W substituting for Ir at the Σ3 (111)[1-10] symmetric tilt grain boundary in CsCl-type IrAl, one solute atom per 0.62 nm² by DFT (r2SCAN) (remark: not checked against measurements; the fracture surfaces are metastable) → free-surface segregation energy from a substitutional site in bulk IrAl (negative if bound) (solute left where the cleavage finds it) 0.64 eV